Simulation summary

DD-PBE0 on HSE06 geometries gives a S<sub>O</sub> center in magnesia (MgO) in No. 225 (charge +3, spin 1/2, about C1 symmetry, nucleus: Mg with 5 O at 1.91 to 2.17 Å and 1 S at 2.35 Å, 2.35 Å from the atom with the most spin) (remark: this charge is never the stable one) a quadrupole coupling eQVzz/h of ²⁵Mg of -4.45 MHz and a net spin on the atom (in its Voronoi cell) of 0.009 electrons.